orthorhombic FeCoPtNi (Pmmm, #47) (ε_[010] = +1.5%, uniaxial) was studied in EAM (force field), where its E(ε) − E(0) equals 0.602 meV atom⁻¹ and its tension-positive uniaxial stress equals 1.131 GPa.

orthorhombic Cs₂KRbMg₂Cd₂Sb₄ (Fmm2, #42) (ε = +2.4% along [100], all other strain components zero) was studied in PET-OMAD-S (machine-learned potential), where its E(ε) − E(0) equals 2.513 meV atom⁻¹ and its tension-positive uniaxial stress equals 0.972 GPa.

antiperovskite Sr₃SnO (biaxially strained by -2% in the (001) plane) was studied in DFT-PBEsol, where its E(ε) − E(0) equals 7.503 meV atom⁻¹ and its average in-plane stress (tensile positive) equals -2.394 GPa.

Within SevenNet-l3i5 (machine-learned potential), TiNi5 (Cmmm) (+0.75% biaxial strain in the (001) plane) is found to have an E(ε) − E(0) of 0.713 meV atom⁻¹ and an average in-plane stress (tensile positive) of 1.312 GPa.